DFT results

[r2SCAN] h-BN in P63/mmc, Si on B's site next to interstitial H, at the measured lattice, charge 0 (remark: such values missed their lab check, which had only other elements): initial-state B 1s core-level binding-energy shift relative to the perfect crystal, averaged over 6 atoms 2.8 Å from the defect center = 0.08 eV, initial-state B 1s core-level binding-energy shift relative to the perfect crystal, averaged over 3 atoms 3.0 Å from the defect center = 0.07 eV
[r2SCAN] zinc-blende boron monoarsenide, Si-Be pair (Si_As–Be_B), q = 0 (remark: such values missed their lab check, which had only other elements; one k-point can split like atoms by about 0.3 eV): initial-state B 1s core-level binding-energy shift relative to the perfect crystal, averaged over 2 atoms 2.5 Å from the defect center = -0.57 eV, defect-induced change in the 1s binding energy of one boron atom 2.6 Å from the center of the defect (initial-state model, relative to the perfect crystal) = -0.65 eV, initial-state B 1s core-level binding-energy shift relative to the perfect crystal, averaged over 2 atoms 3.6 Å from the defect center = -0.17 eV, initial-state B 1s BE shift vs. pristine bulk (one atom at 4.3 Å from the defect center, lower-valued of 2 distinct environments there) = -0.01 eV, B 1s BE(defective) − BE(pristine), initial state only, 2-atom mean for the higher-valued of 2 kinds of site at 4.3 Å from the defect centre = 0.05 eV